Simulation summary

At the DFT (PBEsol) level, a sheet of MgMnZn2Cl8 (remark: doubtful: it includes the strain energy of another functional's geometry) shows a mixing energy relative to isostructural MnZnCl$_{4}$ and MgZnCl$_{4}$ sheets of -0.321 meV per atom.